[r2SCAN] AuIr4Y5 [P4/mmm, tetragonal]: magnetic moment per atom = 0.0 μB per atom
[r2SCAN+rVV10] HgCeCsBr6 [P312, trigonal]: magnetic moment per atom = 0.1 μB per atom
[r2SCAN+U] Fe10O11F9 [Pm, monoclinic]: magnetic moment per atom = 0.0 μB per atom
[r2SCAN+U] FeSr2O3 [Immm, orthorhombic]: magnetic moment per atom = 0.0 μB per atom